r²SCAN run on Mg₃Cd₃Se₄Te₂ (P1, no. 1), neutral vacancy on the Mg sublattice (V_Mg) (site 1 of 3), 24-atom simulation cell (remark: doubtful: the moment doesn't fit the electron count, so bands are partly filled on this k-mesh) finished: net spin magnetisation per cell = 1.777 μ_B, largest single-site spin moment (m_max) = 0.317 μ_B
r²SCAN run on LiLa2FeO6 (R-3), Zr substituting for La, 1 in 8 (remark: not the ground state) finished: net spin magnetisation per cell = 11 μ_B, largest single-site spin moment (m_max) = 2.391 μ_B
r²SCAN run on LaNiO₃ (Imma, no. 74), Mg substitutional on Ni (Mg_Ni), substituted fraction x = 1/8 (remark: doubtful: two programs disagree under PBEsol) finished: net spin magnetisation per cell = 6 μ_B
WC run on tetragonal BaCu₂S₂, La substitutional on Ba (La_Ba), substituted fraction x = 1/5 (remark: doubtful) finished: net spin magnetisation per cell = 0.407 μ_B, largest single-site spin moment (m_max) = 0.089 μ_B